Calculated properties

monoclinic K3Ba2PaS6 [C2/m] / r²SCAN+rVV10 / minimum Pa–S interatomic distance 2.67 Å / minimum Ba–S interatomic distance 3.12 Å / minimum K–S interatomic distance 3.14 Å
monoclinic RuHBr4 [C2/c] / HSE / computed energy gap 1.8 eV